[r2SCAN+rVV10] MoP(0001) [P-6m2]/Co(111) [Fm-3m] interface, coincidence cell 2: work of interfacial separation = 5.01 J/m², shortest nearest-neighbor distance across the interface = 2.43 Å, contact potential difference Φ(MoP) − Φ(Co) = -0.996 eV
[r2SCAN+rVV10] Nb₃Te(100) [Pm-3n]/NiSi(001) [Pnma] interface: work of interfacial separation = 3.89 J/m², shortest nearest-neighbor distance across the interface = 2.55 Å, contact potential difference Φ(Nb₃Te) − Φ(NiSi) = -0.831 eV
[r2SCAN+rVV10] PbTiO₃(100) [P4mm]/InSb(110) [F-43m] interface: work of interfacial separation = 0.360 J/m², shortest nearest-neighbor distance across the interface = 2.16 Å, interfacial dipole shift = -0.0656 eV
[r2SCAN+rVV10] Pa(101) [I4/mmm]/AcOBr(001) [P4/nmm] interface (remark: this method failed a lab check: work of separation): work of interfacial separation = 0.400 J/m²